Computed values

Calculations on a tetragonal Al1 Cu4 Y5(110) slab (P4/mmm) (9.7 Å thick film) with vdW-DF3-opt2 (remark: doubtful: it includes the strain energy of another functional's geometry) yield an E_surf of 1.27 J/m².

With SevenNet-l3i5 (machine-learned potential), we obtain for a monoclinic Cl1 H2 Ho1 O2(010) slab (P2_1/m) (3.6 Å thick film) an E_surf of 0.27 J/m².

Calculations on a tetragonal Al1 Ba1 F1 Si1(101) slab (P4/nmm) (11.5 Å thick film) with SCAN+rVV10 (remark: doubtful: it includes the strain energy of another functional's geometry) yield an E_surf of 0.79 J/m².

With DFT (PBEsol), we obtain for the (110) surface of HfTiNbSn (P4mm) (9.9 Å film) an E_surf of 1.70 J/m².

With hybrid DFT (HSE06), we obtain for the (110) surface of InAlP2 (I-42d) (8.0 Å film) an E_surf of 0.82 J/m².

With OFR2, we obtain for a monoclinic Al1 Ca2 Ga3(010) slab (Cm) (6.7 Å thick film) (remark: doubtful: it includes the strain energy of another functional's geometry) an E_surf of 0.97 J/m².

With WC, we obtain for a hexagonal Ir(0001) slab (P6_3/mmc) (6.6 Å thick film) (remark: doubtful: it includes the strain energy of another functional's geometry) an E_surf of 2.68 J/m².

Calculations on a monoclinic Ca2 Pd3 Sb2(100) slab (C2/m) (5.0 Å thick film) with r2SCAN+SOC (remark: doubtful: it includes the strain energy of another functional's geometry) yield an E_surf of 0.78 J/m².

With hybrid DFT (HSE06), we obtain for an orthorhombic Cl3 Mn1 Tl1(010) slab (Pnma) (7.5 Å thick film) an E_surf of 0.13 J/m².

Calculations on an orthorhombic Si1 Ti1(010) slab (Cmcm) (18.6 Å thick film) with DFT (r2SCAN) yield an E_surf of 2.05 J/m².

With hybrid DFT (HSE06), we obtain for the (110) surface of CaY2Cu (P4/mmm) (9.9 Å film) (remark: doubtful: it includes the strain energy of another functional's geometry) an E_surf of 0.78 J/m².

Calculations on an orthorhombic As2 In3 P1(100) slab (Imm2) (6.4 Å thick film) with PET-MAD-S 1.6 (machine-learned potential) yield an E_surf of 0.67 J/m².

Calculations on a monoclinic Ca2 Sr5(001) slab (C2/m) (9.1 Å thick film) with hybrid DFT (HSE06) (remark: doubtful: it includes the strain energy of another functional's geometry) yield an E_surf of 0.43 J/m².

With DFT (r2SCAN), we obtain for a tetragonal Co4 Ge4 Sc1 Sn2(001) slab (I-42m) (4.1 Å thick film) an E_surf of 1.54 J/m².

With optPBE-vdW, we obtain for a trigonal N4 Nb2 W1 Zr1(11-20) slab (P3m1) (4.5 Å thick film) (remark: doubtful: it includes the strain energy of another functional's geometry) an E_surf of 2.26 J/m².

With HISS, we obtain for a monoclinic K1 O3 Tc1(001) slab (P2_1/m) (19.6 Å thick film) (remark: doubtful: it includes the strain energy of another functional's geometry) an E_surf of 0.15 J/m².

Calculations on an orthorhombic In2 Se1(001) slab (Cmcm) (6.0 Å thick film) with DFT-LDA (remark: doubtful: it includes the strain energy of another functional's geometry) yield an E_surf of 0.33 J/m².

With DFT (PBEsol), we obtain for a tetragonal Ag1 Al1 Se2(101) slab (P4_2/m) (17.2 Å thick film) an E_surf of 0.36 J/m².

With BEEF-vdW, we obtain for a tetragonal Ir3 Rh1(100) slab (I4/mmm) (9.5 Å thick film) (remark: doubtful: it includes the strain energy of another functional's geometry) an E_surf of 2.78 J/m².

With MACE-MPA-0 (machine-learned potential), we obtain for a rhombohedral Co4 Fe1 Ni2(11-20) slab (R3m) (4.9 Å thick film) an E_surf of 2.42 J/m².

Calculations on a trigonal La1 Mg1 Ni2 P2(11-20) slab (P-3m1) (7.9 Å thick film) with N12 (remark: doubtful: it includes the strain energy of another functional's geometry) yield an E_surf of 1.23 J/m².

With hybrid DFT (HSE06), we obtain for an orthorhombic Ge1 O1 Zr3(110) slab (Cmcm) (10.1 Å thick film) (remark: doubtful: it includes the strain energy of another functional's geometry) an E_surf of 1.93 J/m².

With DFT (r2SCAN), we obtain for a monoclinic Bi3 In1 Se6(010) slab (P2_1/m) (4.1 Å thick film) (remark: doubtful: it includes the strain energy of another functional's geometry) an E_surf of 0.18 J/m².

Calculations on a tetragonal Ag1 Cu1(100) slab (P4/nmm) (8.5 Å thick film) with hybrid DFT (HSE06) (remark: doubtful: it includes the strain energy of another functional's geometry) yield an E_surf of 1.09 J/m².

With HSEsol, we obtain for the (11-20) surface of HfNb2WN4 (P-6m2) (7.4 Å film) (remark: doubtful: it includes the strain energy of another functional's geometry) an E_surf of 2.48 J/m².

With SG4, we obtain for an orthorhombic Au2 Zn3(100) slab (Fdd2) (4.6 Å thick film) (remark: doubtful: it includes the strain energy of another functional's geometry) an E_surf of 0.91 J/m².

Calculations on a half-Heusler TiIrAs(110) slab (10.4 Å thick film) with DFT (r2SCAN) yield an E_surf of 1.90 J/m².

With hybrid DFT (HSE06), we obtain for a tetragonal Se1 Te1 Zn2(110) slab (I-42d) (10.4 Å thick film) an E_surf of 0.31 J/m².

With DFT (PBEsol), we obtain for an orthorhombic Ir1 La3(100) slab (Pnma) (11.0 Å thick film) an E_surf of 1.07 J/m².

With optB88-vdW, we obtain for the (110) surface of TiPtCuAl (F-43m) (8.6 Å film) (remark: doubtful: it includes the strain energy of another functional's geometry) an E_surf of 1.80 J/m².

Calculations on a tetragonal As2 Ca1 Co2(101) slab (I4/mmm) (3.7 Å thick film) with PET-OMat-S (machine-learned potential) yield an E_surf of 0.86 J/m².

With SG4, we obtain for the (100) surface of TaNi2Al5 (I4/mmm) (7.9 Å film) (remark: doubtful: it includes the strain energy of another functional's geometry) an E_surf of 2.00 J/m².